First-principles data

With HSE06 hybrid DFT, we obtain for an O vacancy near the interface of SiO2 on relaxed Si0.25Ge0.75(001) (1.5 Å into the amorphous SiO2 from interface 1, at a site bonded to 2 Si) (remark: one site in one model; one charge is only metastable; this method missed its lab check) a transition level above valence band of Si0.25Ge0.75 (+1/0) of -1.93 eV, a transition level below conduction band of Si0.25Ge0.75 (+1/0) of 2.77 eV, a transition level above valence band of amorphous SiO2 (+1/0) of 2.42 eV and a transition level below conduction band of amorphous SiO2 (+1/0) of 5.05 eV.